r²SCAN predicts that BAs [F-43m] (in biaxial tension in (111), equal strains in the plane, free along its normal) (remark: on a coarse k-mesh that may miss the band edges) has a band gap (at r2SCAN's highest stress) of 0.00 eV.
r²SCAN gives a periodically ordered alloy containing 1 Sb_Ge per 16 Ge lattice sites in germanium [Fd-3m] (neutral Ge15Sb supercell, space group R3m, uniaxial tension along [111], all other stress components relaxed) (remark: on a k-mesh that may miss the band edges) a computed band gap (from the highest filled to the lowest empty level, so zero if the guest adds carriers, at 12.5% tensile strain) of 0.00 eV, a computed band gap (from the highest filled to the lowest empty level, so zero if the guest adds carriers, at 15% tensile strain) of 0.00 eV, a computed band gap (from the highest filled to the lowest empty level, so zero if the guest adds carriers, at 17.5% tensile strain) of 0.00 eV, a computed band gap (from the highest filled to the lowest empty level, so zero if the guest adds carriers, at 20% tensile strain) of 0.00 eV and a computed band gap (from the highest filled to the lowest empty level, so zero if the guest adds carriers, at 22.5% tensile strain) of 0.00 eV.
r²SCAN gives hexagonal indium phosphide [P63mc] (wurtzite phase, under pure shear stress on the (10-10) plane in the [-12-10] direction) (remark: on a coarse k-mesh that may miss the band edges) a band gap (at r2SCAN's highest stress) of 0.41 eV.
r²SCAN predicts that cubic cadmium telluride [F-43m] (under hydrostatic tension) (remark: past the first instability in r2SCAN; on a coarse k-mesh that may miss the band edges) has a band gap (at r2SCAN's highest stress) of 0.00 eV.
r²SCAN predicts that cleavage along the (111) plane of cubic lead telluride [Fm-3m] (split across an interplanar gap of 1.89 Å, exposing tellurium on one face and lead on the opposite face) (remark: on a k-mesh that may miss the band edges) has a computed band gap (at a rigid opening of 1.05 Å) of 0.46 eV, a computed band gap (at a rigid opening of 1.4 Å) of 0.11 eV, a computed band gap (at a rigid opening of 1.9 Å) of 0.00 eV, a computed band gap (at a rigid opening of 2.6 Å) of 0.00 eV and a computed band gap (at a rigid opening of 3.6 Å) of 0.00 eV.
r²SCAN predicts that cleavage along the (111) plane of cubic zinc telluride [F-43m] (split across an interplanar gap of 2.65 Å, exposing zinc on one face and tellurium on the opposite face) (remark: may depend on the slab's thickness; on a k-mesh that may miss the band edges) has a computed band gap (rigidly separated, far apart) of 0.00 eV.
HSE06 on r²SCAN geometries gives rhombohedral germanium telluride [R3m] (polar rhombohedral structure, in biaxial tension in (11-20), equal strains in the plane, free along its normal) (remark: past the first instability in r2SCAN; on a coarse k-mesh that may miss the band edges) a band gap (at r2SCAN's highest stress) of 0.50 eV.
r²SCAN gives hexagonal silicon carbide [P63mc] (6H phase, sheared along [1-100] on (0001), remaining stresses zero) (remark: on a k-mesh that may miss the band edges) a computed band gap (at 17.5% shear strain) of 0.77 eV, a computed band gap (at 21% shear strain) of 0.40 eV, a computed band gap (at 24.5% shear strain) of 0.03 eV, a computed band gap (at 26.2% shear strain) of 0.00 eV and a computed band gap (at 26.7% shear strain) of 0.00 eV.
r²SCAN gives ZnO [P63mc] (wurtzite structure, in biaxial tension in (10-10), equal strains in the plane, free along its normal) (remark: past the first instability in r2SCAN; on a coarse k-mesh that may miss the band edges) a band gap (at r2SCAN's highest stress) of 0.51 eV.